* Zn2InPN4 (Pc): a calculation of effective masses (r2SCAN on HSE06's structure, without spin-orbit coupling) DOS effective mass of electrons m_de 0.27 mₑ, hole DOS mass 1.19 mₑ, average hole effective mass 1.14 mₑ, smallest vertical gap to the next band up among states near the conduction band edge 2.26 eV, smallest principal value of the conduction-band effective mass tensor 0.27 mₑ, largest principal value of the conduction-band effective mass tensor 0.28 mₑ
* Ba3HfTa4O15 (Pc): r2SCAN+rVV10 DOS effective mass of electrons m_de 2.58 mₑ, hole DOS mass 7.40 mₑ, smallest vertical gap to the next band up among states near the conduction band edge 0.00 eV, smallest principal value of the conduction-band effective mass tensor 0.42 mₑ, largest principal value of the conduction-band effective mass tensor 5.67 mₑ, energy of the lowest opposite-spin conduction state above the conduction band minimum 0.00 eV
* ScGaO3 (C2/m): r2SCAN, without spin-orbit coupling, at 300 K DOS effective mass of electrons m_de 0.48 mₑ, hole DOS mass 5.66 mₑ
* HoCrO3 (Pnma): r2SCAN+rVV10 DOS effective mass of electrons m_de 3.75 mₑ, hole DOS mass 9.86 mₑ, smallest vertical gap to the next band up among states near the conduction band edge 0.00 eV, smallest principal value of the conduction-band effective mass tensor 1.20 mₑ, largest principal value of the conduction-band effective mass tensor 1.51 mₑ, energy of the lowest opposite-spin conduction state above the conduction band minimum 0.00 eV